First-principles data

N₄S₃SeSr₁₀ in P1, -1% biaxial strain in the (010) plane / r²SCAN+D3(BJ) / mean electron mass: 0.32 m_e
Ca2BiInS5 in Cmc21, at 2 GPa / DFT (r2SCAN) / mean electron mass: 0.31 m_e
Sr3Bi2Se6 in R-3m, +2.4% uniaxial strain along [1-100] / r²SCAN+D3(BJ) / mean electron mass: 0.30 m_e
Ca2CdO3 in Immm / DFT (PBEsol) / mean electron mass: 0.34 m_e
C₆H₁₂N₃OP in R3m, at 8 GPa / HSE12s / mean electron mass: 0.87 m_e
C₂₀H₂₈I₂O₄ in P2₁/c / rVV10 / mean electron mass: 7.23 m_e
C₁₂H₉NOS₂ in P2₁/c / r²SCAN+D3(BJ) (remark: doubtful: the cell isn't fully relaxed) / mean electron mass: 4.25 m_e
Lu₂O₅Pb₂ in P4/mmm / DFT (r2SCAN) / mean electron mass: 0.28 m_e
HfSiO4 in Cmmm, -1.2% biaxial strain in the (010) plane / mBJ / mean electron mass: 0.65 m_e
AgCs₃K₂Sb₂ in R3̄m, -2.4% biaxial strain in the (10-10) plane / hybrid DFT (HSE06) / mean electron mass: 0.20 m_e
AsF₃Ge₃O₄ in R3, at 8 GPa / DFT (PBEsol) / mean electron mass: 0.74 m_e
Sr3WO6 in C2/m / DFT (PBEsol) / mean electron mass: 0.93 m_e
Al8PAs5Sb2 in R3m, -1% biaxial strain in the (11-20) plane / DFT (PBEsol) (remark: doubtful: the gap is so narrow that the bands may be inverted) / mean electron mass: 0.35 m_e
RbAgF6 in R-3 / DFT (PBEsol) (remark: doubtful: two programs disagree under PBEsol) / mean electron mass: 4.91 m_e
elemental fluorine (F) in I4̄3m / mBEEF / mean electron mass: 1.94 m_e
C₂H₆Se₆ in P2₁/c / HSE06+D3(BJ) / mean electron mass: 1.46 m_e
AlGaN₄Sc₂ in Pm / DFT (r2SCAN) / mean electron mass: 0.34 m_e
Cl₄Li₂Mg in Cmmm, on the lattice of Li2MgBr4 / DFT-LDA / mean electron mass: 0.39 m_e
C₄Cl₄S₃ in P1̄ / HSE06+D3(BJ) / mean electron mass: 1.46 m_e
Ca₂CuInO₃S in P4/nmm / DFT (r2SCAN) / mean electron mass: 0.27 m_e
Cu₃InSe₂ in C2/m / hybrid DFT (HSE06) (remark: doubtful) / mean electron mass: 0.35 m_e
Mg2LaTaO6 in C2/m / DFT (r2SCAN) / mean electron mass: 0.62 m_e
Pb₂SSe₃Sn₂ in P3m1, at 1.5 GPa / TASK / mean electron mass: 0.23 m_e
Ag₂BaMgO₈Ta₂ in P3̄ / DFT-LDA / mean electron mass: 0.52 m_e
HgPb₂S₅Sn₂ in Cm, +1% biaxial strain in the (001) plane / hybrid DFT (HSE06) / mean electron mass: 0.32 m_e
BrCl₄InK₄ in Cm / SOGGA (remark: doubtful) / mean electron mass: 0.63 m_e
Cl₂O in I4₁/amd, at 0.5 GPa / vdW-DF2 / mean electron mass: 0.46 m_e
Al₄SSeSi₂ in Aem2 / HLE16 / mean electron mass: 0.26 m_e
Pb₃STe₂ in Immm / DFT-LDA (remark: doubtful) / mean electron mass: 0.13 m_e
MgPbS₂ in P3m1, at 4 GPa / optB86b-vdW / mean electron mass: 0.49 m_e
Li₂MgSiTe₄ in I4̄2m / r²SCAN-L / mean electron mass: 0.41 m_e
C₂N₂Zn in I4̄2d / r²SCAN+D3(BJ) / mean electron mass: 3.45 m_e